{"compound": "Ni3Al", "space_group": "Pm-3m", "system": "interstitial I, most stable site, I takes a site of Al and pushes that atom out, I next to 12 Ni, one Al atom moved from its own site to a site of Ni, host Ni displaced off the lattice sites", "method": "DFT-r2SCAN", "remark": "run without spin, though r2SCAN would give the crystal moments", "nearest I–Ni separation [Å]": 2.30, "I–vacancy distance (vacancy on the nearest ideal Al site) [Å]": 0.32, "shortest I–V_Ni distance [Å]": 2.8}